First-principles data

Sc₃SnC₂ in P6₃/mmc | rMS-RPBEl | electronic density of states near the Fermi level (within about 0.4 eV): 0.552 states/eV per atom
Si₅Te₆ in C2/m, same cell size and shape as Si₅Se₆ | r2SCAN-L | electronic density of states near the Fermi level (within about 0.4 eV): 0.332 states/eV per atom